An O atom (bonded to 1 Ga and 2 Zn at 1.86 to 2.00 Å) in non-crystalline Ga-Zn oxide of metal composition Ga:Zn = 1:2 (pristine structure from quench run 6) was studied in HSE06 on r2SCAN geometries (remark: such values missed their lab check; a learned potential made the glass), where its quadrupole coupling C_Q of ¹⁷O equals 5.24 MHz.

An O atom (bonded to 2 Ga and 1 Zn at 1.80 to 1.96 Å) in non-crystalline Ga-Zn oxide of metal composition Ga:Zn = 1:1 (pristine structure from quench run 5) was studied in r2SCAN (remark: such values missed their lab check; a learned potential made the glass), where its quadrupole coupling C_Q of ¹⁷O equals 4.92 MHz and its field-gradient asymmetry η equals 0.62.